| Formula | Symmetry | Case | Method | Remark | Result |
|---|---|---|---|---|---|
| the reaction CH3NC(CH3)NCH2* → CH3NC(CH3)NCH* + H* on Al-terminated RuAl(100) | - | - | RPBE//rev-vdW-DF2 | not checked against measurements | ΔE of reaction with adsorbates at infinite separation 1.12 eV |
| alpha-quartz SiO2 | - | complex formed by an oxygen self-interstitial and an oxygen self-interstitial, charge +1, spin 1/2, about C2 symmetry, nucleus: Si with 4 O at 1.59 to 1.64 Å, 2.83 Å from the atom with the most spin, mean of 2 alike | HSE | the isotropic part lacks core polarization | ²⁹Si Fermi contact term -0.78 MHz; axial component b of the ²⁹Si hyperfine tensor (A∥ = a + 2b) -0.60 MHz |
| Si-doped antipolar orthorhombic Pbca ZrO2 with 6.25% of the cation sites occupied by Si | - | ε_xx = ε_yy = +3% referred to the polar phase's (111) plane, this phase's own lowest-energy orientation, one SQS realization, Zr30Si2O64 | r²SCAN+rVV10 | not checked against measurements | total energy minus that of the monoclinic film 74.9 meV per formula unit |
| monoclinic ZrO2 | P21/c | Cl on O's site next to a vacancy of O, charge -2, spin 1/2, on the O site with 4 Zr at a mean 2.21 Å and the O site with 3 Zr at a mean 2.09 Å, about C1 symmetry, nucleus: Zr with 7 O at 2.06 to 2.25 Å, 3.44 Å from the atom with the most spin | DD-PBE0 on HSE06 geometries | hardly checked against measurements for such a metal; the orbital term is left out, and may be large; the isotropic part lacks core polarization | ⁹¹Zr anisotropic hyperfine coupling constant b (A∥ = a + 2b) 0.33 MHz |
| TiI4 on hydroxylated monoclinic HfO2(-111) with 2.3 terminal and 2.3 bridging OH per nm² | - | molecularly adsorbed at 0.76 per nm² | rev-vdW-DF2//r²SCAN+rVV10 | not checked against measurements; a bond of the surface opens | adsorption energy (negative if bound) -2.02 eV |
| a-InGaZnO4 with OH coverage of 6.9 nm⁻² | - | surface O atom (bonded to H and In, and to Al of the adsorbate; donating an H bond to O; 2.0 Å below the adsorbate-free surface's top heavy atom) beside the adsorbed product of the step O-H* + O-AlMe2* → (O)2AlMe* + CH4 (earlier: AlMe3 monomer binds at O-H and loses Me as CH4), θ = 0.86 nm⁻² | PBEsol ΔSCF on r²SCAN+rVV10 geometries | its lab check passed, but had no case like this; one small patch, and a learned potential made the glass; the surface is metastable, as it has a lower form; the product may have lower forms | E_B(O 1s) (adsorbate-free surface E_vac = 0, calibrated to one experimental line) 536.15 eV; O 1s CLS relative to the substrate component 1.51 eV |
| bare Mo(110) surface | - | ordered monolayer of the carboxylic acid C11H5F17O2 (R-COOH → RCOO* + ½ H2, R = 1H,1H,2H,2H-perfluorodecyl), 1-molecule cell, 3.58 molecules/nm² | optB88-vdW on rev-vdW-DF2 geometries | not checked against measurements; noisy by about 0.05 eV | work function of the unfunctionalized surface 4.85 eV |
| RhAl | Pm-3m | Cr on Al's site at the antiphase boundary on (110), with a shift of 1/2[1-11], after sliding sideways from the ideal structure | r²SCAN | - | net atomic charge of Cr from Bader analysis, site nearest the fault plane 0.88 e; d_NN(Cr), site closest to fault plane 2.53 angstrom; Q_Bader(Cr), far from the fault 0.90 e; nearest-neighbor distance of Cr far from the fault 2.613 angstrom; relaxation volume far from the fault 1.6 Å^3 |
| Si(110) surface with each topmost Si atom bonded to one H atom | - | etch step (*Si)(*SiH)2SiF + HF(g) → (*SiH)2SiF2 + *SiH (HF breaking the Si-Si back bond), 1.25 nm² surface cell | HSE06-D3(BJ)//r²SCAN+rVV10 | not checked against measurements | ΔE_ads prior to reaction (< 0 when bound) -0.27 eV; E(product) − E(separated reactants) -0.78 eV |
| H2S/W(110), clean surface | - | molecularly adsorbed at 0.88 per nm² | vdW-DF2 | the same calculation in r2SCAN+rVV10 missed its lab check; at best metastable, as a reacted form is lower in r2SCAN+rVV10 | adsorption energy (negative if bound) -0.55 eV |
| monoclinic (P21/c) HfO2 with Al on 6.25% and Si on 3.12% of cation sites and compensating vacancies on 1.56% of O sites | - | zero pressure, one Hf29Al2SiO63 SQS | r²SCAN+rVV10 | - | effective number of nearest neighbors of O 3.1; d_mean(O), bond length 2.072 angstrom |
| the aqueous cleavage of the Si-N bond of SiF3-NHSiH3 (a cluster model of silicon nitride) by water (helped by HF) | - | 3 further explicit waters, etchant at 1 mol/L, an alternative to the lowest path found, associative path | LC-ωPBE-D3(BJ)/SMD//B3LYP-D4 | this method missed its lab check; rough, as a constrained structure stands in for a saddle; ωB97M-V's Si-N barriers are far below those from measured etch rates | activation free energy at 25 °C (largest rise from the reactants or any earlier minimum) 73.6 kJ/mol |
| NbOI2-structured monolayer NbOBr2 | - | subjected to -2% biaxial strain, after structural optimization of a polar input geometry | PBEsol with spin-orbit coupling | not checked against measurements; it has no polar well | S-point valence band edge referenced to the upper vacuum level -5.658 eV; conduction band edge at Γ with respect to the vacuum level above the slab -4.929 eV |
| YPt2In | #194 | structure optimized with r2SCAN | PBEsol + Boltzmann transport with a constant mean free path | not checked against measurements | transverse orbital magnetoresistance Δρ/ρ at Bλ = 100 T nm (averaged over three axes) 1.3 %; transverse orbital magnetoresistance Δρ/ρ at Bλ = 1000 T nm (averaged over three axes) 37 %; ordinary (orbital) longitudinal magnetoresistance averaged over three axes at a field–mean-free-path product of 100 T nm 0.64 %; ordinary (orbital) longitudinal magnetoresistance averaged over three axes at a field–mean-free-path product of 1000 T nm 15 % |
| a single Mo adatom on Ta(110) with Si in a quarter of its top layer | - | - | GGA-PBEsol | not checked against measurements; the added element's arrangement is assumed | lowest-barrier direction's hop activation energy 1.816 eV; exchange diffusion barrier with a surface atom 0.947 eV |
| adsorption of TiCl4 on InP(100)-(2×2) with P–P dimers, each bonded to one H | - | molecularly adsorbed at 0.72 per nm² | r²SCAN+rVV10 | not checked against measurements | adsorption energy (negative if bound) -1.06 eV |
| the gas-phase reaction GeH2(NCMe) → GeH2 + MeCN | - | NCMe: acetonitrile | PBE0-D3(BJ) | not checked against measurements | ΔH_diss(298 K) of the bond 75.2 kJ/mol; entropy of reaction at 298 K and 1 bar 114 J/(mol K) |
| single gas-phase pair of neutral Be and O atoms | - | state: lowest found, energy reference: free atoms | scalar-relativistic MP2 | not checked against measurements | pair interaction energy at an interatomic distance of 0.9 Å 6.465 eV; pair interaction energy at an interatomic distance of 1 Å 0.217 eV; pair interaction energy at an interatomic distance of 1.1 Å -3.102 eV; pair interaction energy at an interatomic distance of 1.2 Å -4.678 eV |
| gas-phase dissociation SiHEt2 → SiHEt + C2H5 | - | - | PBE0-D3(BJ)//ωB97X-D3(BJ) | not checked against measurements | ΔE_diss(0 K) 2.64 eV |
| reaction SiH2OCH(CH2N(CH3)2)(CH3)* → SiHOCH(CH2N(CH3)2)(CH3)* + H* on Ni/Si-terminated NiSi(010) (axes b < a < c) | - | - | rev-vdW-DF2 | this method missed its lab check; further bonds break past the saddle | activation energy from the adsorbed reactant 0.31 eV |
| bare Ru(0001) | - | one impact of a neutral 25 eV H atom, incident along the normal, aimed at a point 0.1 Å from the highest Ru atom, on a line that passes 0.10 Å from Ru at the top and 1.48 Å from Ru 2.0 Å below the top, slab at 0 K, depths below the host's highest atom, negative above it | r²SCAN molecular dynamics | the pseudopotentials make the closest collision's repulsion too high; one trajectory, not a mean; leaves out the loss to the electrons, which may be larger | instantaneous projectile kinetic energy (t = 5.3 fs) 26.34 eV; instantaneous projectile kinetic energy (t = 6.2 fs) 25.04 eV |
| Si2N2O | #36 | complex formed by a fluorine-for-oxygen substitution and a fluorine-for-oxygen substitution, defect charge 0, C1 point symmetry | RPBE at r²SCAN's lattice | - | average F–Si bond length (2 bonds) for the defect F atom farther from its nearest Si 1.811 angstrom; shortest F–Si bond length at the defect 1.783 angstrom |
| Si0.5Ge0.5(100)-(2×1), with one H on each dimer atom, after adsorbing 3.3 HF per nm² | - | removal of one surface atom as GeF4(g), 1.23 nm² cell | RPBE//r²SCAN+rVV10 | not checked against measurements; a rebuilt layer, which a real surface needn't reach; an upper bound; one random arrangement of the alloy | ΔE_removal at the most favorable site found, with any ligands drawn from the surface 5.02 eV |
| SiH2N(CH3)2 adsorbed on Si-terminated IrSi(011) (axes b < a < c) | - | - | RPBE//rev-vdW-DF2 | the same calculation in rev-vdW-DF2 missed its lab check; some starts fell apart, so it may be short-lived | reaction energy of formation from gaseous CH4, NH3, SiH4 and H2 0.61 eV |
| amorphous oxide of In and Ga in the atomic ratio 1:5 | - | O atom (bonded to 3 Ga; 2.65 Å from the defect) at interstitial H (charge -1; as H on metal; nearest metals Ga at 1.5 Å, Ga at 2.8 Å, Ga at 3.1 Å, Ga at 3.3 Å and In at 3.4 Å) | HSE06 on r²SCAN geometries | such values missed their lab check; a learned potential made the glass; usually not the lowest form at this charge | C_Q(¹⁷O) 5.75 MHz |
| gas-phase dissociative electron attachment e⁻ + GeMe3(vinyl) → GeMe3 + C2H3⁻ | - | - | ωB97M-V//ωB97X-D3(BJ) | not checked against measurements | 0 K thermochemical threshold energy 3.08 eV |
| a free-standing (100) film of 6 cation layers cut from antipolar orthorhombic (Pbca) Hf0.5Zr0.5O2 | - | indexed on a 10.0 × 5.2 × 5.1 Å cell, Hf and Zr in alternate planes, 2×1 cell, bare | r²SCAN+rVV10 | not checked against measurements; the k-mesh can miss a band edge | VBM depth below the mean vacuum level of the two faces 8.07 eV; mean electron affinity of the two faces 3.91 eV; calculated electronic band gap (counting any surface states) 4.15 eV |
| NH2 adsorbate on the clean (110) face of rutile-structured TiO2 | - | molecularly adsorbed at 0.87 per nm² | r²SCAN+rVV10 | - | surface deformation energy 0.20 eV; adsorbate deformation energy 0.05 eV; adsorbate-surface interaction energy relative to the deformed fragments -1.51 eV; ΔE_c,nl on adsorption (nonlocal dispersion term) -0.15 eV; change in vibrational zero-point energy (ZPE) due to adsorption 0.12 eV; harmonic wavenumber of the highest-frequency adsorbate mode 3527 cm-1 |
| single gas-phase pair of neutral Nb and Bi atoms | - | lowest electronic state found, classical scattering, repulsive part of the potential, Nb projectile on a stationary Bi target, lab-frame energy | scalar-relativistic r²SCAN | not checked against measurements | S_n at 144 eV 364 eV Å²; S_n at 433 eV 690 eV Å²; S_n at 1445 eV 1300 eV Å²; S_n at 4334 eV 2160 eV Å² |
| wurtzite GaN | - | manganese-for-gallium substitution, neutral charge state, spin magnetic moment 4 μ_B | r²SCAN | - | Mn self-force constant along the softest principal axis 9.6 eV/Å²; Mn self-force constant in the principal direction of intermediate stiffness 15.7 eV/Å²; on-site IFC of Mn (stiffest axis) 16.7 eV/Å² |
| Y in place of Zr paired with a vacancy of O at the 180° domain wall on (010) in polar orthorhombic (Pca21) ZrO2 | - | with the tetragonal pattern reversed and the polar layers in register, which is locally Pbca, charge +1, defect at (0, 0, 0) and (-0.25, -0.25, -0.25) of the non-polar parent's cell, 3-fold O site, one defect per 54 Å² of wall, wall moving with oxygen crossing the cation plane | r²SCAN on r²SCAN+rVV10 geometries | not checked against measurements; a lower path may be missing; a well on the path isn't counted; uncorrected for its images' field, which can attract the wall | overall DW propagation barrier across the defect site (easier direction) 0.808 eV; ΔE_barrier for the DW to pass the defect, overall, harder direction 1.465 eV |
| oxygen at the coincidence-lattice interface of rhodium (111) with the titanium-terminated (111) face of TiN | - | solute coverage 1 atom per 1.00 nm², 16:13 coincidence cell, 13.9° rotation, TiN strained -0.4% and -0.4% | RPBE | not checked against measurements; an idealized interface, with no sites tried inside the TiN | minimum segregation energy over all sites, relative to an interstitial site in bulk Rh (negative if bound) -2.61 eV |